First-principles data

Within DFT (r2SCAN), the Ti-vacancy pair (TiSi–VSi) in 4H-silicon carbide in P6₃mc, no. 186 (on the hexagonal site of Si and the quasi-cubic site of Si, net spin 2 μB at charge -2 and 1 μB at charge -3) (remark: such values missed their lab check) is found to have an energy released on relaxing charge state -2 from the equilibrium geometry of charge state -3 to its own of 0.34 eV, a SHR in charge state -2, from the geometry of charge state -3 of 6.5, an effective vibrational energy ħΩ of the charge -2 state along the -2/-3 configuration coordinate of 43 meV, an energy released on relaxing charge state -3 from the equilibrium geometry of charge state -2 to its own of 0.31 eV, a SHR in charge state -3, from the geometry of charge state -2 of 5.9 and an effective vibrational energy ħΩ of the charge -3 state along the -2/-3 configuration coordinate of 42 meV.
P on Si's site next to interstitial H in α-quartz SiO2 in P3221 (net spin 0 μB at charge +2 and 1 μB at charge +1) was studied in HISS (remark: it has rearranged away from the named sites; one charge is never the lowest (negative U); the pair isn't bound at some charges; one vibration describes it poorly; from an extrapolated curve; such barriers missed their lab check, and real ones can be far lower), where its classical electron trapping barrier from configuration-coordinate potential energy curves, defect charge +2 before capture equals 0.02 eV, its non-radiative electron-capture barrier by Marcus theory, starting from charge state +2 equals 0.01 eV and its Marcus activation energy for hole capture by the defect in charge state +1 equals 0.00 eV.